DFT results

LaFe12B6 [R-3m] | DFT-PBE | formation energy per atom: -0.28 eV atom⁻¹
Sr4Nb2O9 [P-3m1] | SCAN | me*: 0.81 m_0
CSi3O8 [P3m1] | DFT (LDA) (remark: doubtful) | me*: 0.68 m_0
PbSb2O6-type SrSb2O6, -3% uniaxial strain along [0001], other dimensions held | PBE+D3(BJ) | E_strain: 3.948 meV per atom | σ (uniaxial, tension positive): -2.804 GPa